## 9.8 O atoms nm⁻² on initially bare Si0.5Ge0.5(100) with p(2×2) buckled dimers, reaction H2O(g) → O(surface) + H2(g), 1.23 nm² cell
rev-vdW-DF2//r²SCAN+rVV10 results
remark: r2SCAN+rVV10 missed its lab check on metals; a rebuilt layer, which a real surface needn't reach; one random arrangement of the alloy
mean ΔE_rxn from zero up to this coverage: -1.58 eV

## initially bare Si(111), with adatoms and rest atoms (2×2), after adsorbing 3.9 I per nm², reaction I(g) → I(surface), 1.53 nm² cell
RPBE//r²SCAN+rVV10 results
remark: r2SCAN+rVV10 missed its lab check on metals; a rebuilt layer, which a real surface needn't reach
mean ΔE_rxn from zero up to this coverage: -2.58 eV

## initially bare amorphous Al2O3, after replacing 7.2 O per nm² by S, reaction O(surface) + 1/2 S2(g) → S(surface) + 1/2 O2(g), 1.11 nm² cell
RPBE//r²SCAN+rVV10 results
remark: not checked against measurements; a rebuilt layer, which a real surface needn't reach; one patch of a glass that a learned potential made
mean ΔE_rxn from zero up to this coverage: 2.17 eV

## H-passivated Ge(110), one H per top Ge, with 1.5 nm⁻² O added by adsorption, reaction O(g) → O(surface), 1.36 nm² cell
HSE06//r²SCAN+rVV10 results
remark: r2SCAN+rVV10 missed its lab check on metals
mean ΔE_rxn from zero up to this coverage: -5.26 eV

## diamond(100)-(2×1), with one H on each dimer atom, after replacing 7.9 H per nm² by Cl, reaction H(surface) + 1/2 Cl2(g) → Cl(surface) + 1/2 H2(g), 1.01 nm² cell
RPBE//r²SCAN+rVV10 results
remark: r2SCAN+rVV10 missed its lab check on metals
mean ΔE_rxn from zero up to this coverage: 0.25 eV

## HBr-adsorbed α-quartz SiO2(0001) (3.5 molecules/nm², initially bare with Si–O–Si termination), reaction HBr(g) → HBr(surface, split or whole), 1.44 nm² cell
RPBE//r²SCAN+rVV10 results
remark: not checked against measurements; a rebuilt layer, which a real surface needn't reach
mean ΔE_rxn from 2.8 nm⁻² up to this coverage: -0.22 eV

## Nb(110) surface carrying 1.1 adsorbed sulfur atoms per nm², with no termination before adsorption, reaction 1/2 S2(g) → S(surface), 0.92 nm² cell
rev-vdW-DF2//r²SCAN+rVV10 results
remark: r2SCAN+rVV10 missed its lab check
mean ΔE_rxn from zero up to this coverage: -4.15 eV

## Ag(100) surface carrying 12.0 adsorbed fluorine atoms per nm², with no termination before adsorption, reaction 1/2 F2(g) → F(surface), 1.33 nm² cell
RPBE//r²SCAN+rVV10 results
remark: r2SCAN+rVV10 missed its lab check; a rebuilt layer, which a real surface needn't reach
mean ΔE_rxn from zero up to this coverage: -2.04 eV
mean ΔE_rxn from 9.0 nm⁻² up to this coverage: -1.97 eV

## initially bare 4H-SiC(11-20) after adsorption of 11.2 HCl per nm², reaction HCl(g) → HCl(surface, split or whole), 1.07 nm² cell
r²SCAN+rVV10 results
remark: this method missed its lab check on metals; a rebuilt layer, which a real surface needn't reach
mean ΔE_rxn from zero up to this coverage: -2.51 eV
mean ΔE_rxn from 7.5 nm⁻² up to this coverage: -0.54 eV

## GaN(10-10), with one OH on each top Ga and one H on each top N, after adsorbing 8.1 HCl per nm², reaction HCl(g) → HCl(surface, split or whole), 0.99 nm² cell
rev-vdW-DF2//r²SCAN+rVV10 results
remark: not checked against measurements; a rebuilt layer, which a real surface needn't reach
mean ΔE_rxn from zero up to this coverage: -1.01 eV
mean ΔE_rxn from 6.1 nm⁻² up to this coverage: -1.05 eV

## β-Si3N4(10-10) with 4.5 HBr/nm² adsorbed on the bare surface, reaction HBr(g) → HBr(surface, split or whole), 1.32 nm² cell
RPBE//r²SCAN+rVV10 results
remark: not checked against measurements; a rebuilt layer, which a real surface needn't reach
mean ΔE_rxn from zero up to this coverage: -2.97 eV
mean ΔE_rxn from 3.0 nm⁻² up to this coverage: -1.80 eV

## Rh(111) surface carrying 24.1 adsorbed fluorine atoms per nm², with no termination before adsorption, reaction HF(g) → F(surface) + 1/2 H2(g), 0.75 nm² cell
RPBE//r²SCAN+rVV10 results
remark: r2SCAN+rVV10 missed its lab check; a rebuilt layer, which a real surface needn't reach; r2SCAN+rVV10's magnetism here may be an artefact
mean ΔE_rxn from zero up to this coverage: 0.84 eV

## initially bare NiSi(010), in the setting Pnma, whose b is the shortest axis, after adsorbing 7.1 N per nm², reaction NH3(g) → N(surface) + 3/2 H2(g), 1.13 nm² cell
RPBE//r²SCAN+rVV10 results
remark: not checked against measurements; a rebuilt layer, which a real surface needn't reach; the starting surface has a lower form
mean ΔE_rxn from zero up to this coverage: 0.27 eV

## initially bare Ru(10-10), after adsorbing 13.1 N per nm², reaction N(g) → N(surface), 0.92 nm² cell
RPBE//r²SCAN+rVV10 results
remark: r2SCAN+rVV10 missed its lab check; a rebuilt layer, which a real surface needn't reach; r2SCAN+rVV10's magnetism here may be an artefact
mean ΔE_rxn from zero up to this coverage: -4.92 eV

## HfN(100) surface carrying 19.6 adsorbed fluorine atoms per nm², with no adsorbates beforehand, reaction 1/2 F2(g) → F(surface), 0.81 nm² cell
r²SCAN+rVV10 results
remark: not checked against measurements; a rebuilt layer, which a real surface needn't reach; the slab may be too thin
mean ΔE_rxn from zero up to this coverage: -4.85 eV
mean ΔE_rxn from 14.7 nm⁻² up to this coverage: -4.26 eV

## initially bare bixbyite Y2O3(111), after replacing 9.3 O per nm² by S, reaction O(surface) + H2S(g) → S(surface) + H2O(g), 1.94 nm² cell
RPA@PBEsol//r²SCAN+rVV10 results
remark: not checked against measurements; a rebuilt layer, which a real surface needn't reach
mean ΔE_rxn from zero up to this coverage: 0.24 eV

## Au(100) surface carrying 17.8 adsorbed fluorine atoms per nm², with no termination before adsorption, reaction F(g) → F(surface), 1.34 nm² cell
rev-vdW-DF2//r²SCAN+rVV10 results
remark: r2SCAN+rVV10 missed its lab check; a rebuilt layer, which a real surface needn't reach
mean ΔE_rxn from zero up to this coverage: -2.81 eV

## InP(110) surface carrying 16.3 adsorbed oxygen atoms per nm², with no adsorbates beforehand, reaction 1/2 O2(g) → O(surface), 1.47 nm² cell
RPBE//r²SCAN+rVV10 results
remark: r2SCAN+rVV10 missed its lab check on metals; a rebuilt layer, which a real surface needn't reach
mean ΔE_rxn from zero up to this coverage: -2.55 eV
mean ΔE_rxn from 12.2 nm⁻² up to this coverage: -2.40 eV